Calculated properties

formula, space group, case, method, remark, result
CrTeI, "Pmmn, #59", -, r2SCAN+rVV10, -, site moments (Cr) 3.17 μB; site moments (Te) -0.22 μB; site moments (I) -0.05 μB
CdZn3Se4, P-43m, "F on Se's site, in the growth that favours it most", r2SCAN with HSE06 band edges, -, formation energy with Fermi level at valence band top (charge +1) -0.15 eV; formation energy with Fermi level at valence band top (charge 0) 1.92 eV; formation energy with Fermi level at valence band top (charge -1) 3.44 eV
ScGe0.233Si0.767, Cmcm, random alloy, r2SCAN, -, formation energy -0.87 eV per atom
BaCuSeF, "P4/nmm, #129", point defect Pm(Cu), r2SCAN with HSE06 band edges, -, unpaired electrons outside 4f shells (charge +2) 0.00; unpaired electrons outside 4f shells (charge +1) 1; unpaired electrons outside 4f shells (charge 0) 0.00; unpaired electrons outside 4f shells (charge -1) 1; unpaired electrons outside 4f shells (charge -2) 0.00
intermetallic La3TiBi5, "P63/mcm, #193", dilute Mg dopant, r2SCAN+rVV10, it replaces Ti; with a chemical potential of -0.76 eV for the replaced atom, heat of solution from its element -0.29 eV
ordered Sb2Se2.625S0.375(-112) slab, "P-1, #2", "outermost layer Se3S, subsurface Sb8Se6, from the bulk band edges", r2SCAN+rVV10, -, ionization potential 5.35 eV
tantalum niobium carbide TaNb2C3, "C2/m, #12", "(10-1) slab, outermost layer TaNb2C3, subsurface TaNb2C3", r2SCAN, -, tensile surface stress averaged over directions 4.3 N/m
YSc2InO, P4/mmm, "(001) surface, ending in Sc2O over YIn", r2SCAN, -, work function 3.13 eV